Calculated properties

- (1 0 0)-oriented orthorhombic AsGa$_{3}$In$_{2}$Sb$_{4}$ surface [Imm2], d$_{slab}$ = 4.4 Å: HSE ionization potential 5.09 eV